Computed values

Ba<sub>3</sub>Pt<sub>7</sub>Cu<sub>2</sub> (space group R-3m, No. 166), neutral v<sub>Ba</sub> (20-fold site), relative to the pure elements, supercell of 36 atoms by vdW-DF2 (remark: doubtful: it includes the strain energy of another functional's geometry) -> formation energy 2.2 eV
RbKSe<sub>5</sub> (space group Cm, No. 8), neutral v<sub>Se</sub> (5-fold site), relative to the pure elements, supercell of 28 atoms by HSE (remark: doubtful: it includes the strain energy of another functional's geometry) -> formation energy 0.2 eV
SrBi<sub>2</sub>SnO<sub>6</sub> (space group R3, No. 146), neutral O<sub>i</sub>, relative to the pure elements, supercell of 30 atoms by r²SCAN -> formation energy 0.7 eV
Ga6As5Sb (space group Pmm2), neutral As vacancy (site 2 of 3), 24-atom cell, from the pure elements by PET-OMat-S (machine-learned potential) -> formation energy 2.7 eV